Computed values

DFT-PBEsol run on MgSn4S5 (space group I4/m) finished: hole effective mass (harmonic mean over directions) = 0.235 m_e
DFT-HSE06 run on Sr2MgTe3 (space group P-3m1), P-3m1 order with 33% unlike pairs finished: unit-cell parameter a = 4.544 Å, lattice constant c = 11.21 Å, crystallographic density Dx = 4.825 g/cm³, average nearest-neighbor distance = 3.178 Å